Calculations on the band of the bend of OH bonded to Ge (one mode per cell) at the reacting site before the step Ge-O-H* + Hf(NMe2)4 → Ge-O-Hf(NMe2)3* + HNMe2 (earlier: GeCl4 binds at O-H and loses Cl as HCl, then H2O replaces the grafted group's Cl with OH, releasing HCl (three times)) on α-cristobalite SiO2(101) surface with 4.9 single silanol groups per nm² (computational cell 1.6 nm² in area) with DFT-PBEsol (remark: not checked against measurements; rough, from few k-points) yield an IIR per cell (in-plane, x + y) of 88 km/mol.